Calculations on Co1 Mn11 N1 P23 (P1) with DFT-r2SCAN yield an energy of formation of -0.4 eV/atom.
Calculations on Cu15 Ga16 Te32 Tl1 (P1) with HSEsol yield an energy of formation of -0.4 eV/atom.
With DFT-r2SCAN, we obtain for O4 Pb1 Zr1 (Pc) an energy of formation of -2.3 eV/atom.
With r²SCAN+rVV10, we obtain for Co2 Sn3 Te3 (R3̄) an energy of formation of -0.2 eV/atom.
With DFT-r2SCAN, we obtain for ScAlO3 (P63cm) an energy of formation of -3.6 eV/atom.
With r²SCAN+rVV10, we obtain for La2 O7 Po2 (Fd3̄m) an energy of formation of -2.4 eV/atom.
With DFT-r2SCAN, we obtain for Ba1 Ge3 O9 Sr2 (P1̄) an energy of formation of -2.5 eV/atom.
Calculations on Fe4 Si1 Ti3 (Im3̄m) with DFT-r2SCAN yield an energy of formation of -0.3 eV/atom.
Calculations on ordered In₂Se₂.₅S₀.₅ (Imm2) with r²SCAN+rVV10 yield an energy of formation of -0.7 eV/atom.
Calculations on SiC (carborundum) (Pm3̄n) with r²SCAN+rVV10 yield an energy of formation of 0.0 eV/atom. In the lab, SiC (phase not stated) shows a formation enthalpy of -65.3 kJ/mol, or -0.338 eV/atom (298 K).
Calculations on ordered Ge₀.₁₂₅Si₀.₈₇₅C (F4̄3m) with r²SCAN+rVV10 yield an energy of formation of -0.2 eV/atom.
Calculations on Mg2 Na3 O6 Ta1 (C2/m) with DFT-r2SCAN yield an energy of formation of -2.7 eV/atom.
With DFT-r2SCAN, we obtain for Ca1 O6 Sc2 Sr2 (I4/mmm) an energy of formation of -3.4 eV/atom.
Calculations on Al6 Au3 Cu1 Ni2 Pd6 (Cm) with DFT-r2SCAN yield an energy of formation of -0.6 eV/atom.
Calculations on ordered Sn₀.₁Ge₀.₂Si₀.₇ (I4̄m2) with DFT-r2SCAN yield an energy of formation of 0.1 eV/atom.
Calculations on BaSrZrNbO6 (F-43m) with DFT-r2SCAN yield an energy of formation of -3.3 eV/atom.
With DFT-r2SCAN, we obtain for ordered ZnTe₀.₈Se₀.₂ (P2₁) an energy of formation of -0.6 eV/atom.
Calculations on K2LiYH6 (Fm-3m) with DFT-r2SCAN yield an energy of formation of -0.4 eV/atom.
With DFT-r2SCAN, we obtain for Ni3 Y1 (P4̄m2) an energy of formation of -0.3 eV/atom.
With HSE06+D3, we obtain for NbWS3Cl (P3m1) an energy of formation of -1.1 eV/atom.
With r²SCAN+rVV10, we obtain for Cu1 Na2 Sb1 (Cmcm) an energy of formation of -0.4 eV/atom.
With DFT-r2SCAN, we obtain for LiNb6N3S6 (P-31m) an energy of formation of -1.3 eV/atom.
With HSEsol, we obtain for CaSn3O7 (P-1) an energy of formation of -2.0 eV/atom.
Calculations on Cu16 Li1 O32 Y7 (P1) with DFT-HSE06 yield an energy of formation of -1.6 eV/atom.
With DFT-r2SCAN, we obtain for Bi3Cu3O11 (Pn-3) an energy of formation of -0.7 eV/atom.
With DFT-r2SCAN, we obtain for C2 Hg2 N1 Ti4 (P3̄m1) an energy of formation of -1.0 eV/atom.
With DFT-r2SCAN, we obtain for B1 Fe5 Ge3 (P6₃/mcm) an energy of formation of 0.0 eV/atom.
With r²SCAN+D4, we obtain for AlTiTe3Cl (P-3m1) an energy of formation of -0.9 eV/atom.
Calculations on Rb4Tl2PbHg8CdS16 (F222) with r²SCAN+rVV10 yield an energy of formation of -0.5 eV/atom.
Calculations on 4H-zinc monosulfide with DFT-r2SCAN yield an energy of formation of -1.0 eV/atom. In experiments on ZnS (phase not stated), the formation enthalpy is -206 kJ/mol (298 K).
Calculations on Al1 La2 P3 (Pnma) with DFT-HSE06 yield an energy of formation of -1.4 eV/atom.
Calculations on Ba3 C2 N4 Te1 (Pnnm) with DFT-HSE06 yield an energy of formation of -1.0 eV/atom.